GFN1-xTB (tight binding) predicts that a two-dimensional (2D) nanosheet of WSSe (biaxial in-plane strain ε = -0.75%) has a lowest zone-center optical phonon frequency (negative if imaginary) of 214.2 cm⁻¹.

PET-MAD-S 1.6 (machine-learned potential) predicts that ZrTi5 (space group P-6m2) (+3% uniaxial strain along [11-20]) has an E_strained − E_unstrained of 3.522 meV/atom and a stress along the uniaxial loading direction (positive for tension) of 2.420 GPa.

PBEsol predicts that Ni2Co3Si10 (space group Immm) (-3% (001) biaxial strain) has a maximum first-shell bond length around cobalt of 2.301 angstrom and a strain perpendicular to the (001) plane of 2.295 %.

PBE predicts that Sn3NbS8 (space group P-6m2) (fixed NbMo3S8 cell) has a density of states within about 0.4 eV of the Fermi energy of 0.416 states/eV per atom.

PBE gives Ni5CuFe2 (space group Pmmm) (+1% biaxial strain parallel to (001), zero out-of-plane strain) a computed bandgap energy of 0.0 eV.

SCAN gives SbAlP2 (space group R3m) a formation enthalpy of -0.1 eV atom⁻¹.

RPBE gives Pt3Sb2Se2 (space group I2_13) (remark: doubtful: it includes the strain energy of another functional's geometry) a formation enthalpy of -0.3 eV atom⁻¹.

SevenNet-0 (machine-learned potential) predicts that honeycomb IrNa2O3 (-3% (001) biaxial strain) has an E_strained − E_unstrained of 11.73 meV/atom and an average in-plane stress (σxx + σyy)/2 (tensile > 0) of -5.296 GPa.